{"compound": "B3 MgS", "system": "element: Mg", "method": "r2SCAN", "mean screening shift of Mg 2p3/2 [eV]": 1.68}